r²SCAN+rVV10 predicts that PuCl3 (R-3) has an average Pu Bader charge of 2.04 e and an average Cl Bader charge of -0.68 e.
r²SCAN+U predicts that EuNpO3 (Pnma, No. 62) has an average Eu Bader charge of 1.64 e, an average Np Bader charge of 2.41 e and an average O Bader charge of -1.35 e.
r²SCAN+rVV10 predicts that CoLa6Te2 (P-62m, No. 189) has an average La Bader charge of 0.77 e, an average Co Bader charge of -1.63 e and an average Te Bader charge of -1.51 e.
DFT-r2SCAN predicts that CaAlTaO5 (C2/c) has an average Ca Bader charge of 1.65 e, an average Al Bader charge of 2.56 e, an average Ta Bader charge of 3.08 e and an average O Bader charge of -1.46 e.
DFT-r2SCAN predicts that CoFeTiZn (Pmmm, No. 47) has an average Ti Bader charge of 1.29 e, an average Fe Bader charge of -0.35 e, an average Co Bader charge of -0.65 e and an average Zn Bader charge of -0.28 e.
r²SCAN+U gives ilmenite-type MnNiO3 an average Ni Bader charge of 1.37 e, an average Mn Bader charge of 2.00 e and an average O Bader charge of -1.12 e.
r²SCAN+rVV10 predicts that At4Cs2Eu (I4/mmm, No. 139) has an average Cs Bader charge of 0.84 e, an average Eu Bader charge of 1.39 e and an average At Bader charge of -0.77 e.
DFT-r2SCAN gives Ba2PtIn3 (Cm) an average Ba Bader charge of 1.21 e, an average Pt Bader charge of -1.41 e and an average In Bader charge of -0.34 e.